* tetragonal HfO5W (space group I4mm): PET-OMat-S (machine-learned potential) lowest q = 0 optical phonon frequency ν_opt (minus sign if imaginary) -169.4 1/cm
* trigonal Al2AsP (space group P3m1), +1.5% biaxial strain in the (10-10) plane: SevenNet-0 (machine-learned potential) lowest q = 0 optical phonon frequency ν_opt (minus sign if imaginary) 100.9 1/cm